DFT-PBEsol predicts that a (100)-oriented surface of tetragonal magnesium lanthanum rhodium silicide (MgLaRhSi₂) (I4̄m2) (10.3 Å thin film) has a work function of 3.71 eV. HISS gives the (100) surface of Ni3GeSe4 (I-42m) (8.1 Å film) a work function of 5.17 eV.